DFT results

Compound & System & Theory & Remark & Result \\
\hline
amorphous SiO$_2$ surface bearing 1.4 free OH groups per square nanometer & etch step (*O)SiF3 + H2O(g) → *OH + SiF3(OH)(g) (H2O breaking the last Si-O back bond; once the site has reacted with 2 HF), at the Si that starts bonded to F at 1.56, F at 1.57, F at 1.58 and O at 1.59 Å, whose 1.59 Å bond breaks, 1.45 nm² cell & r2SCAN+rVV10 & one patch of a glass that a learned potential made; one site of one small amorphous model; the surface is metastable, as it has a lower form & E$_{HOMO}$ − E$_{vac}$ of the slab (after the step, any gaseous product desorbed) -7.74 eV; lowest unoccupied eigenvalue of the reacted slab, referenced to the vacuum level, with no gas-phase products present -1.81 eV; shift in the out-of-plane dipole per cell relative to the pre-step surface (positive toward vacuum, after reaction and loss of any volatile product) 0.49 e Å \\
NH$_2$/NH-terminated β-Si$_3$N$_4$(0001) (6.0 and 6.0 nm⁻², respectively) & reaction Si-N-H* + BCl3 → Si-N-BCl2* + HCl (next cycle's ligand exchange; following N-H* + SiCl4 → N-SiCl3* + HCl and then N-SiCl3* + NH3 → N-SiCl2(NH2)* + HCl and then N-SiCl2(NH2)* + NH3 → N-SiCl(NH2)2* + HCl and then N-SiCl(NH2)2* + NH3 → N-Si(NH2)3* + HCl; the grafted Si is bonded to one NH of the surface), 1.50 nm² cell & r2SCAN+rVV10 & - & vacuum-referenced highest occupied level of the unreacted slab -4.33 eV; position of the initial slab's lowest empty electronic state relative to E$_{vac}$ -0.69 eV; energy of the slab's highest occupied state with respect to vacuum after reaction and desorption of any gaseous byproduct -5.01 eV; vacuum-aligned lowest empty level of the slab after reaction and purge of any gaseous product -1.13 eV \\